Simulation summary

Calculations on CH$_{3}$N/NiAl(100) (Al-terminated) with rev-vdW-DF2 yield a net Bader charge on the adsorbate of -1.61 e, a work function change on adsorption (one adsorbate per 1.0 nm²) of -0.31 eV and a highest harmonic wavenumber of the adsorbate of 2960 cm-1.